Compound  Symmetry  Case  Functional  Result  experiment
tungstenite (WS2)  P63/mmc  substitutional Gd on the W site, 1 in 8  rVV10  substitutional energy 1.13 eV  -
MgSc3Zn  -  (010) thin film, about 10 Å thick ({001} on the underlying tetragonal axes), with Li for the outermost Sc  r²SCAN  vacuum work function 3.15 eV  -
Rb2In2As2O  C2/m  -  r²SCAN  V/N 27.8 A^3/atom  -
orthorhombic Cs2AcYTe4  Imm2  -  MACE-MPA-0 (machine-learned potential)  transverse sound velocity v_t of the polycrystalline aggregate 1.643 km s⁻¹; θ_D from elastic constants 154.6 K  -
tetragonal FePt3  P4/mmm  -  GGA-PBEsol  average DOS within approximately ±0.4 eV of the Fermi level 0.930 states/eV per atom; largest atomic spin magnetic moment 3.296 μB  FePt3 (Pm-3m): ordered moment 3.3 μB (for Fe)
tetragonal Ca4RhPd3  P4/mmm  -  optB88-vdW  average DOS within approximately ±0.4 eV of the Fermi level 0.410 states/eV per atom  -
monoclinic Ta2PdS6  C2/m  -  HSEsol  average DOS within approximately ±0.4 eV of the Fermi level 0.049 states/eV per atom  -
cubic PtCu3  Pm-3m  substitutional Sb on the Cu site, 1 in 24  r²SCAN  average DOS within approximately ±0.4 eV of the Fermi level 0.303 states/eV per atom  -
orthorhombic La4Zn8InGa3  Fmm2  -  r²SCAN  average DOS within approximately ±0.4 eV of the Fermi level 0.391 states/eV per atom; enthalpy of mixing ΔH_mix from the Pmma end members LaZn2In and LaZn2Ga 8.404 meV/atom  -
rhombohedral MgNi4Ga3 (10-10) surface  R-3m  3.6 Å film  r²SCAN  avg. NN distance r_NN 2.364 Å; slab thickness between the outermost nuclei 3.402 Å; minimum distance between any two atoms 2.278 Å  -
orthorhombic Ba2CaPd3O6  Fmmm  substitutional Bi on the Pd site (site 2 of 2), 1 in 6  GW (G0W0@r2SCAN)  calculated highest occupied to lowest unoccupied eigenvalue gap 0.792 eV  -
LiBaPO4  Cc  N substituting for O (site 2 of 4), 1 in 24  GGA-PBEsol  substitutional energy 5.31 eV  -